Calculated properties

With r²SCAN+rVV10, we obtain for fcc Ag(110)/orthorhombic La2TiO5(100) a minimum interfacial distance of 2.38 Å and an interface dipole Δ of 1.17 eV.

With r²SCAN+rVV10 with HSE06 band edges, we obtain for a cubic CeO2(111)/rhombohedral Bi2Te3(0001) junction a valence band offset of the film with respect to the substrate of -1.90 eV and a conduction band offset of the film with respect to the substrate of 1.32 eV.

Calculations on Fm-3m Ag(111) on C2/m AlNbO4(110) with r²SCAN+rVV10 yield a minimum interfacial distance of 2.41 Å and an interface dipole Δ of 0.0329 eV.

Calculations on orthorhombic Nb3B4(001)/cubic CsPbCl3(110), coincidence cell 2 with r²SCAN+rVV10 yield a minimum interfacial distance of 2.50 Å and an interface dipole Δ of -1.31 eV.

Calculations on tetragonal MgF2(110)/monoclinic Sc2Si2O7(010) with r²SCAN+rVV10 yield a work of separation (WoS) of 0.964 J m-2, a minimum interfacial distance of 2.01 Å and an interface dipole Δ of 1.28 eV.

With r²SCAN+rVV10, we obtain for bcc Na(100)/cubic TiN(100) a work of separation (WoS) of 0.563 J m-2, a minimum interfacial distance of 2.49 Å and a work function of the film minus that of the substrate of -0.118 eV.

Calculations on chalcopyrite CdSiAs2 [I-42d] with r²SCAN+rVV10 yield a ΔE_f of -0.19 eV per atom. As measured, CdSiAs2 (I-42d) has a formation enthalpy of -74.5 kJ/mol.

Calculations on the tetragonal MoO2(001)/tetragonal SnO2(100) interface, coincidence cell 3 with r²SCAN+rVV10 with HSE06 band edges (remark: this method failed a lab check: a barrier's change between two metals on one substrate) yield a Φ_Bn of -0.480 eV and a Φ_Bp of 3.33 eV.

With r²SCAN+rVV10 with HSE06 band edges, we obtain for F-43m AlP(110) on P-31m BaSb2O6(10-11) a valence band offset of the film with respect to the substrate of 3.38 eV and a conduction band offset of the film with respect to the substrate of 0.783 eV.

Calculations on Nb3Mo5 [Im-3m] with DFT (r2SCAN) yield a ΔE_f of -0.11 eV per atom.

Calculations on a rhombohedral InSe(0001)/tetragonal SrWO4(112) junction with r²SCAN+rVV10 with HSE06 band edges yield a valence band offset of the film with respect to the substrate of 2.58 eV and a conduction band offset of the film with respect to the substrate of -2.24 eV.

Calculations on Mn5Ge [Cmmm, no. 65] with DFT (r2SCAN) (remark: the magnetic order is undecided) yield a magnetization M of 0.00 Bohr magnetons per atom.

Calculations on P63/mmc Zr2N2S(10-10) on P63/mmc MoTe2(0001), fit 2 with r²SCAN+rVV10 with HSE06 band edges yield a valence band offset of the film with respect to the substrate of -0.416 eV and a conduction band offset of the film with respect to the substrate of -0.194 eV.

Calculations on orthorhombic PtSi(101)/cubic LaAlO3(110) with r²SCAN+rVV10 yield a minimum interfacial distance of 1.70 Å and an interface dipole Δ of 1.37 eV.

Calculations on Pm-3m ScPt(110) on Fd-3m CoAl2O4(110) with r²SCAN+rVV10 yield a minimum interfacial distance of 1.98 Å and an interface dipole Δ of -1.11 eV.

Calculations on Er3Si5 on Si(111) with r²SCAN with HSE06 band edges (remark: this method failed a lab check: a barrier's change on adding atoms; 4f levels left out) yield a Φ_Bn of 0.164 eV and a Φ_Bp of 0.955 eV.

With r²SCAN+rVV10, we obtain for Fm-3m Au(110) on Pmn21 Cu2MgSiS4(010) a minimum interfacial distance of 2.48 Å and an interface dipole Δ of 0.292 eV.

With r²SCAN+rVV10 with HSE06 band edges, we obtain for Im-3m Fe(100) on Cmcm Sr3Sn2O7(100) (remark: this method failed a lab check: a barrier's change between two metals on one substrate) a Φ_Bn of 0.0573 eV and a Φ_Bp of 4.07 eV.

With r²SCAN+rVV10 with HSE06 band edges, we obtain for a monoclinic ScAl3N4(010) [wurtzite (11-20)]/orthorhombic AlGaN2(100) [wurtzite (11-20)] junction a valence band offset of the film with respect to the substrate of -0.272 eV and a conduction band offset of the film with respect to the substrate of 0.379 eV.

Calculations on P63/mmc MoS2(0001) on Fm-3m CaF2(111) with r²SCAN+rVV10 yield a work of separation (WoS) of 0.243 J m-2, a minimum interfacial distance of 3.02 Å and an interface dipole Δ of 0.143 eV.

With r²SCAN+rVV10, we obtain for tetragonal Ta5Si3(101)/hexagonal Pt2Ge(11-21) a work of separation (WoS) of 4.03 J m-2, a minimum interfacial distance of 2.40 Å and a work function of the film minus that of the substrate of -1.38 eV.

With r²SCAN+rVV10, we obtain for α-SrTa2O6(100)/tetragonal CuInS2(110), coincidence cell 2 a work of separation (WoS) of 0.888 J m-2, a minimum interfacial distance of 2.15 Å and an interface dipole Δ of -1.70 eV.

Calculations on CuIn3P2S2 [P-4m2, no. 115] with DFT (r2SCAN) yield a bulk modulus K of 70 GPa.

With HSE06+SOC, we obtain for In0.3125Al0.5Ga0.1875As0.1875P0.8125/GaAs on GaAs(001) a conduction band offset of the second layer with respect to the first layer of -0.135 eV, a valence band offset of the first layer with respect to the second layer of -0.635 eV, a calculated E_g(first layer) of 2.07 eV and a calculated E_g(second layer) of 1.30 eV.

With r²SCAN+rVV10, we obtain for the interface between Pt(001) and TeO2(100) an interfacial spacing d of 1.95 Å.

With r²SCAN+rVV10, we obtain for C49 ZrSi2(010)/columbite CaNb2O6(010) a minimum interfacial distance of 2.05 Å and an interface dipole Δ of -0.407 eV.

Calculations on the fcc Al(100)/tetragonal Cu2CdSnS4(001) interface with r²SCAN+rVV10 with HSE06 band edges (remark: this method failed a lab check: a barrier's change between two metals on one substrate) yield a Φ_Bn of -0.0782 eV and a Φ_Bp of 1.15 eV.

With r²SCAN+rVV10, we obtain for the interface between Ni(111) and BaO(001) (remark: this method failed a lab check: a work of adhesion's change between two substrates) an interfacial cleavage energy of 1.02 J m-2, a work of adhesion (lesser of the work of separation and twice the metal surface energy) of 1.02 J m-2 and a Young's contact angle of 126 degrees.

With r²SCAN+rVV10, we obtain for Im-3m Na(110) on Pm-3m ScAl3(100) a work of separation (WoS) of 1.05 J m-2, a minimum interfacial distance of 2.98 Å and a work function of the film minus that of the substrate of -1.49 eV.

With r²SCAN with HSE06 band edges, we obtain for YSb on Si(001) (remark: this method failed a lab check: a barrier's change between two nitrides or other such compounds on Si or Ge) a Φ_Bn of 0.658 eV and a Φ_Bp of 0.461 eV.

With DFT (r2SCAN), we obtain for ZrCuSiP [P4/nmm, no. 129] a work of adhesion at the interface with Zn(0001) calculated with the r2SCAN functional of 1.20 J m-2, a γ_int with Zn(0001) (r2SCAN) of 0.71 J m-2 and a wetting ratio W_ad/2γ with Zn(0001) (r²SCAN) of 1.542.

With r²SCAN+rVV10, we obtain for R-3m Bi(0001) on Fm-3m PaN(111) a work of separation (WoS) of 2.01 J m-2, a minimum interfacial distance of 3.27 Å and a work function of the film minus that of the substrate of 1.00 eV.